Formula & System & Theory & Remark & Result \\
\hline
a-In–Ga–Zn–O with cation ratio In:Ga:Zn = 3:1:1 & O atom (neighbours Ga at 1.98 Å (which has 5 O), Zn at 1.99 Å (4 O), In at 2.08 Å (5 O), In at 2.20 Å (6 O)), defect-free quenched configuration #1, spectral broadening 1 eV, measured ZnO peak used as the energy calibration standard & LAK with a full core hole on r2SCAN geometries & such values missed their lab check; a learned potential made the glass & O K-edge XANES onset energy at σ = 0.25 Mb 532.02 eV; centroid energy of the O K-edge absorption spectrum between 528 and 548 eV 538.83 eV; photon energy of the 1st of 3 absorption maxima at the oxygen K edge 535.2 eV; O K-edge absorption peak energy (2nd of 3 peaks) 540.0 eV; energy of the 3rd of 3 peaks in the O K-edge XAS spectrum 546.1 eV \\
a-In–Ga–Zn–O with cation ratio In:Ga:Zn = 10:1:1 & O atom (neighbours Zn at 1.97 Å (which has 4 O), In at 2.09 Å (5 O), In at 2.20 Å (6 O), In at 2.20 Å (6 O)), defect-free quenched configuration #2, spectral broadening 1 eV, measured ZnO peak used as the energy calibration standard & LAK with a full core hole on r2SCAN geometries & such values missed their lab check; a learned potential made the glass & O K-edge XANES onset energy at σ = 0.25 Mb 532.04 eV; centroid energy of the O K-edge absorption spectrum between 528 and 548 eV 538.43 eV; photon energy of the 1st of 2 absorption maxima at the oxygen K edge 534.1 eV; O K-edge absorption peak energy (2nd of 2 peaks) 539.3 eV \\
a-In–Ga–Zn–O with cation ratio In:Ga:Zn = 1:1:2 & O atom (neighbours Ga at 1.81 Å (which has 4 O), Zn at 2.04 Å (4 O), In at 2.13 Å (5 O)), defect-free quenched configuration #2, spectral broadening 1 eV, measured ZnO peak used as the energy calibration standard & r2SCAN with half a core hole & such values missed their lab check; a learned potential made the glass & O K-edge XANES onset energy at σ = 0.25 Mb 531.54 eV; centroid energy of the O K-edge absorption spectrum between 528 and 548 eV 538.65 eV; photon energy of the 1st of 2 absorption maxima at the oxygen K edge 537.3 eV; O K-edge absorption peak energy (2nd of 2 peaks) 544.4 eV \\
a-In–Ga–Zn–O with cation ratio In:Ga:Zn = 1:1:4 & mean spectrum of 8 random O atoms, defect-free quenched configuration #3, spectral broadening 1 eV, measured ZnO peak used as the energy calibration standard & r2SCAN with half a core hole & such values missed their lab check; a learned potential made the glass & O K-edge XANES onset energy at σ = 0.25 Mb 532.22 eV; centroid energy of the O K-edge absorption spectrum between 528 and 548 eV 538.97 eV; energy position E$_{max}$ of the only O K-edge XAS maximum 537.4 eV \\
a-In–Ga–Zn–O with cation ratio In:Ga:Zn = 1:2:1 & O atom (neighbours Ga at 1.93 Å (which has 4 O), Ga at 2.02 Å (4 O), Zn at 2.07 Å (5 O), In at 2.30 Å (5 O); 2.9 Å from the defect) at an O vacancy (charge +2; the missing O was bonded to 2 Ga and 1 Zn; nearest metals Zn at 2.2 Å, Ga at 2.3 Å, Ga at 2.6 Å, Zn at 3.3 Å and Zn at 3.5 Å), broadening = 1 eV, energy calibrated to expt. ZnO peak & LAK with a full core hole on r2SCAN geometries & such values missed their lab check; a learned potential made the glass & O K-edge XANES onset energy at σ = 0.25 Mb 531.79 eV; centroid energy of the O K-edge absorption spectrum between 528 and 548 eV 538.55 eV; photon energy of the 1st of 3 absorption maxima at the oxygen K edge 534.5 eV; O K-edge absorption peak energy (2nd of 3 peaks) 540.9 eV; energy of the 3rd of 3 peaks in the O K-edge XAS spectrum 543.8 eV \\
a-Ga$_{2}$O$_{3}$ & O atom (neighbours Ga at 1.78 Å (which has 5 O), Ga at 1.78 Å (4 O)), defect-free quenched configuration #2, spectral broadening 1 eV, measured ZnO peak used as the energy calibration standard & r2SCAN with half a core hole & such values missed their lab check; a learned potential made the glass & O K-edge XANES onset energy at σ = 0.25 Mb 531.89 eV; centroid energy of the O K-edge absorption spectrum between 528 and 548 eV 539.13 eV; photon energy of the 1st of 3 absorption maxima at the oxygen K edge 534.2 eV; O K-edge absorption peak energy (2nd of 3 peaks) 537.5 eV; energy of the 3rd of 3 peaks in the O K-edge XAS spectrum 546.1 eV \\
a-InGaZnO$_{4}$ obtained at a quenching rate of 270 K ps⁻¹ & O atom (neighbours In at 2.05 Å (which has 5 O), In at 2.08 Å (5 O), Zn at 2.14 Å (5 O)), defect-free quenched configuration #4, spectral broadening 1 eV, measured ZnO peak used as the energy calibration standard & LAK with a full core hole on r2SCAN geometries & such values missed their lab check; a learned potential made the glass & O K-edge XANES onset energy at σ = 0.25 Mb 530.57 eV; centroid energy of the O K-edge absorption spectrum between 528 and 548 eV 537.95 eV; photon energy of the 1st of 3 absorption maxima at the oxygen K edge 532.8 eV; O K-edge absorption peak energy (2nd of 3 peaks) 536.1 eV; energy of the 3rd of 3 peaks in the O K-edge XAS spectrum 538.1 eV \\
a-In–Ga–Zn–O with cation ratio In:Ga:Zn = 4:1:1 & O atom (neighbours Zn at 2.05 Å (which has 4 O), Ga at 2.05 Å (5 O), In at 2.17 Å (5 O), In at 2.23 Å (5 O)), defect-free quenched configuration #4, spectral broadening 1 eV, measured ZnO peak used as the energy calibration standard & r2SCAN with a full core hole & such values missed their lab check; a learned potential made the glass & O K-edge XANES onset energy at σ = 0.25 Mb 531.51 eV; centroid energy of the O K-edge absorption spectrum between 528 and 548 eV 538.29 eV; photon energy of the 1st of 3 absorption maxima at the oxygen K edge 534.2 eV; O K-edge absorption peak energy (2nd of 3 peaks) 538.0 eV; energy of the 3rd of 3 peaks in the O K-edge XAS spectrum 542.2 eV \\
amorphous In-Ga-Zn oxide (In:Ga:Zn = 4:2:3) & hydroxyl's O at interstitial H (charge +1) & LAK with a full core hole on r2SCAN geometries & such values missed their lab check; a learned potential made the glass; some sites aren't minima in HSE06; some sites include a lasting rearrangement of the glass & arithmetic mean of the oxygen K-edge onsets of 16 sites (defined at 0.25 Mb, 1 eV spectral broadening, energy axis calibrated with the measured ZnO peak) 533.37 eV; minimum O K-edge absorption onset over 16 sites (cross-section threshold 0.25 Mb, 1 eV broadening, calibrated to the measured ZnO peak) 532.60 eV; O K-edge onset (σ = 0.25 Mb, 1 eV broadening, calibrated to expt. ZnO peak, max. of 16 sites) 533.95 eV; spread (1 s.d.) of the X-ray absorption onset at the oxygen K edge among 16 sites 0.32 eV; mean O K-edge absorption threshold energy over the 3 sites coordinated to 2 In and 1 Zn (defined at 0.25 Mb, 1 eV broadening, energy axis calibrated on the measured ZnO peak) 533.24 eV; mean O K-edge absorption threshold energy over the 6 sites coordinated to 1 In and 2 Zn (defined at 0.25 Mb, 1 eV broadening, energy axis calibrated on the measured ZnO peak) 533.36 eV \\
a-In–Ga–Zn–O with cation ratio In:Ga:Zn = 2:1:1 & mean spectrum of 8 random O atoms, defect-free quenched configuration #4, spectral broadening 1 eV, measured ZnO peak used as the energy calibration standard & r2SCAN with a full core hole & such values missed their lab check; a learned potential made the glass & O K-edge XANES onset energy at σ = 0.25 Mb 531.65 eV; centroid energy of the O K-edge absorption spectrum between 528 and 548 eV 538.46 eV; photon energy of the 1st of 2 absorption maxima at the oxygen K edge 533.3 eV; O K-edge absorption peak energy (2nd of 2 peaks) 537.7 eV \\
a-In–Ga–Zn–O with cation ratio In:Ga:Zn = 1:3:2 & O atom (neighbours Ga at 1.88 Å (which has 4 O), Ga at 1.93 Å (5 O), Zn at 1.93 Å (4 O)), defect-free quenched configuration #1, spectral broadening 1 eV, measured ZnO peak used as the energy calibration standard & LAK with a full core hole on r2SCAN geometries & such values missed their lab check; a learned potential made the glass & O K-edge XANES onset energy at σ = 0.25 Mb 532.69 eV; centroid energy of the O K-edge absorption spectrum between 528 and 548 eV 538.66 eV; energy position E$_{max}$ of the only O K-edge XAS maximum 534.4 eV \\
a-In–Ga–Zn–O with cation ratio In:Ga:Zn = 5:1:6 & O atom (neighbours Zn at 1.92 Å (which has 4 O), In at 2.15 Å (5 O), In at 2.25 Å (6 O), In at 2.33 Å (6 O)), defect-free quenched configuration #4, spectral broadening 1 eV, measured ZnO peak used as the energy calibration standard & r2SCAN with a full core hole & such values missed their lab check; a learned potential made the glass & O K-edge XANES onset energy at σ = 0.25 Mb 531.70 eV; centroid energy of the O K-edge absorption spectrum between 528 and 548 eV 538.24 eV; photon energy of the 1st of 3 absorption maxima at the oxygen K edge 533.5 eV; O K-edge absorption peak energy (2nd of 3 peaks) 539.0 eV; energy of the 3rd of 3 peaks in the O K-edge XAS spectrum 545.0 eV \\
non-crystalline In-Zn oxide of metal composition In:Zn = 1:1 & O atom (neighbours Zn at 1.85 Å (which has 3 O), In at 2.09 Å (5 O), Zn at 2.10 Å (4 O), Zn at 2.22 Å (4 O); 2.76 Å from the defect) at an O vacancy (charge 0; the missing O was bonded to 2 In and 3 Zn; nearest metals Zn at 1.7 Å, In at 2.0 Å, Zn at 2.2 Å, Zn at 2.6 Å and In at 2.6 Å), broadening = 1 eV, energy calibrated to expt. ZnO peak & r2SCAN with a full core hole & such values missed their lab check; a learned potential made the glass & O K-edge XANES onset energy at σ = 0.25 Mb 531.55 eV; centroid energy of the O K-edge absorption spectrum between 528 and 548 eV 538.41 eV; photon energy of the 1st of 3 absorption maxima at the oxygen K edge 533.7 eV; O K-edge absorption peak energy (2nd of 3 peaks) 537.2 eV; energy of the 3rd of 3 peaks in the O K-edge XAS spectrum 546.5 eV \\
amorphous In2O3 & O atom (neighbours In at 2.05 Å (which has 6 O), In at 2.07 Å (5 O), In at 2.11 Å (6 O)), defect-free, quenched sample 1, 1 eV broadening, energy scale calibrated to ZnO's measured peak & LAK with a full core hole on r2SCAN geometries & such values missed their lab check; a learned potential made the glass & O K-edge XANES onset energy at σ = 0.25 Mb 531.47 eV; centroid energy of the O K-edge absorption spectrum between 528 and 548 eV 538.14 eV; photon energy of the 1st of 3 absorption maxima at the oxygen K edge 533.4 eV; O K-edge absorption peak energy (2nd of 3 peaks) 538.0 eV; energy of the 3rd of 3 peaks in the O K-edge XAS spectrum 546.3 eV \\
amorphous In-Zn oxide (In:Zn = 1:3) & O atom (neighbours Zn at 1.99 Å (which has 5 O), Zn at 2.04 Å (4 O), Zn at 2.08 Å (4 O), In at 2.19 Å (6 O)), defect-free, quenched sample 4, 1 eV broadening, energy scale calibrated to ZnO's measured peak & r2SCAN with a full core hole & such values missed their lab check; a learned potential made the glass & O K-edge XANES onset energy at σ = 0.25 Mb 531.58 eV; centroid energy of the O K-edge absorption spectrum between 528 and 548 eV 538.58 eV; photon energy of the 1st of 3 absorption maxima at the oxygen K edge 533.4 eV; O K-edge absorption peak energy (2nd of 3 peaks) 536.9 eV; energy of the 3rd of 3 peaks in the O K-edge XAS spectrum 545.1 eV \\
non-crystalline In-Ga oxide of metal composition In:Ga = 3:1 & O atom (of a hydroxyl; neighbours Ga at 1.92 Å (which has 5 O), In at 2.14 Å (6 O), In at 2.25 Å (6 O); H at 1.021 Å; 1.02 Å from the defect) at interstitial H (charge +1; as a hydroxyl; nearest metals Ga at 2.4 Å, In at 2.5 Å, Ga at 2.5 Å, In at 2.5 Å and In at 2.6 Å), broadening = 1 eV, energy calibrated to expt. ZnO peak & LAK with a full core hole on r2SCAN geometries & such values missed their lab check; a learned potential made the glass; the structure isn't a minimum in HSE06 & O K-edge XANES onset energy at σ = 0.25 Mb 533.63 eV; centroid energy of the O K-edge absorption spectrum between 528 and 548 eV 540.31 eV; photon energy of the 1st of 4 absorption maxima at the oxygen K edge 534.8 eV; O K-edge absorption peak energy (2nd of 4 peaks) 539.8 eV; energy of the 3rd of 4 peaks in the O K-edge XAS spectrum 545.3 eV; O K-edge NEXAFS peak position (4th of 4) 547.0 eV \\